Calculated properties

With optB88-vdW//rev-vdW-DF2, we obtain for the reaction Al(C2H5)3* → Al(C2H5)2* + C2H5* on Al-terminated γ-TiAl(110) precovered with 2.9 CH3CH(CH3)O per nm² (in-plane cell area 1.37 nm²) (remark: the same calculation in rev-vdW-DF2 missed its lab check on clean surfaces' barriers; it may split as it lands; the saddle has no imaginary mode on a rigid slab) a forward barrier Ea,fwd, referenced to the adsorbed reactant of 0.20 eV.
With r2SCAN meta-GGA, we obtain for a Ga atom (bonded to 4 O; to 5 O without the defect; 2.43 Å from the defect) at an O vacancy (charge 0; the missing O was bonded to 2 Ga and 1 Zn; nearest metals Ga at 1.3 Å, Zn at 1.8 Å, Ga at 2.4 Å, Ga at 2.9 Å and Zn at 3.5 Å) in amorphous Ga-Zn-O with Ga:Zn = 5:1 (remark: such values missed their lab check; a learned potential made the glass; the sign means little, as η is near 1) a ⁷¹Ga NMR quadrupolar coupling parameter C_Q of -16.4 MHz and a quadrupolar asymmetry of 0.93.
With HSE06 hybrid DFT, we obtain for the Ca-Al pair (Ca_{Ga}–Al_{Ga}) in wurtzite GaN (P63mc) (charge 0, spin 1/2, about C1 symmetry, nucleus: Ga with 4 N at 1.92 to 1.96 Å, 1.96 Å from the atom with the most spin) (remark: the isotropic part lacks core polarization) a ⁶⁹Ga A-tensor eigenvalue of least magnitude of -94.7 MHz, a middle principal value of A(⁶⁹Ga) by magnitude of -97.8 MHz and a principal value of A(⁶⁹Ga) with the greatest magnitude of -99.7 MHz.
With transition-state theory on r2SCAN+rVV10, we obtain for one triplet O2 molecule in amorphous SiOₓ with x = 1.75 (modelled as Si40O70) (at one cell's bottleneck, in a ring of 8 Si and 8 O atoms, centred 2.3 Å from the nearest atom of the undisturbed glass, closest contact O to O 2.65 Å) (remark: not checked against measurements; the glass is a bond-switching model; the search can miss sites where the gas takes an electron or reacts; uncertain by an order of magnitude or more; a real film may be far more permeable) a log10 of that cell's dilute-gas permeability in mol/(m s Pa) at 200 °C of -16.2, a log10 of that cell's dilute-gas permeability in mol/(m s Pa) at 400 °C of -15.7 and a log10 of that cell's dilute-gas permeability in mol/(m s Pa) at 900 °C of -15.1.
Calculations on a Ge dangling bond with two Ge and one Si back-bond near the SiO2/Si0.25Ge0.75(001) interface, the Si0.25Ge0.75 relaxed (0.5 Å into the Si0.25Ge0.75 from interface 2, total charge 0, reaction: Ge-H + H2O → Ge-OH + H2) with r2SCAN+rVV10 (remark: one path at one site in one model; the products have a lower arrangement; not checked against measurements) yield a reverse energy barrier of 1.03 eV and a ΔE = E_final − E_initial of 1.04 eV.
Calculations on an O atom (bonded to 2 Ga and 1 Zn; 2.93 Å from the defect) at interstitial H (charge -1; as a hydroxyl; nearest metals Zn at 2.4 Å, Ga at 2.5 Å, Ga at 2.6 Å, Zn at 2.6 Å and Ga at 2.9 Å) in amorphous Ga-Zn-O with Ga:Zn = 1:1 with LAK on r2SCAN geometries (remark: such values missed their lab check; a learned potential made the glass; metals trap two of the electrons) yield an electric quadrupole coupling constant C_Q of the O-17 nucleus of 4.49 MHz.
With PBEsol on HSE06 geometries, we obtain for the Li-Cu pair (Li_{Zn}–Cu_{Zn}) in zincite (ZnO) (charge -1, spin 1/2, about Cs symmetry, nucleus: Cu with 4 O at 1.86 to 2.02 Å, part of the defect and with the most spin) (remark: transition-metal guests' couplings missed their lab check; much of the isotropic part may be the PAW potential's error; the orbital term is left out, and may be large) a ⁶³Cu isotropic hyperfine constant of -127 MHz.
Calculations on gaseous MgCl(OEt) (name: chloro(ethoxo)magnesium) with binary-encounter-Bethe (BEB) theory on G0W0 levels//ωB97X-D3(BJ) (remark: this method missed its lab check) yield a σ_max (total electron-impact ionization) of 13.9 Å².